compound, symmetry, system, functional, result
Ag8Zn3Sc4ZrF28, P1, (011) surface, DFT (r2SCAN), γ_surf 0.42 J/m^2
Ni₃Tl₂S₄, "Fmmm, No. 69", -, r2SCAN+rVV10, magnetization M 0.00 μB/atom